Calculated properties

r2SCAN+rVV10 gives the etch step Br2(g) → Br (on 1 As) + Br (on 1 In) (Br2 breaking its Br-Br bond) on pristine InAs(110) (1.57 nm² cell) (remark: the saddle may be that of another motion; charges from the smooth valence density) an overall Bader (AIM) charge on the atoms of gas-phase origin at the TS geometry of -0.52 e.

r2SCAN+rVV10 predicts that the etch step *ZnF + HF(g) → *ZnF-F + H (on 1 O), where F is shared with Zn and Zn (HF splitting its H-F bond) on wurtzite-phase ZnO(10-10) after fluorination, at 11.9 F per nm² (at a site with one Zn that starts bonded to O at 1.88, O at 1.93, O at 1.99 and F at 2.05 Å, 1.34 nm² cell) (remark: the surface is metastable, as it has a lower form; charges from the smooth valence density) has a summed Bader partial charge of the atoms supplied by the gas (after reaction, before product desorption) of -0.14 e.

r2SCAN+rVV10 gives the reaction ZrCl4 → ZrCl3* + Cl* (dissociative adsorption) on SiO2(0001) (α-quartz, bare, siloxane termination) (1.44 nm² cell) (remark: another bond may react more easily; may be largely strain; charges from the smooth valence density) a total Bader charge of the incoming gas-phase atoms with the products adsorbed of -0.03 e.

r2SCAN+rVV10 predicts that the reaction N2H4 → NHNH2* + H* (dissociative adsorption) on bare (-111) surface of monoclinic HfO2 (1.31 nm² cell) (remark: charges from the smooth valence density) has a Bader charge summed over the atoms from the gas phase, transition state of 0.06 e and a total Bader charge of the incoming gas-phase atoms with the products adsorbed of 0.06 e.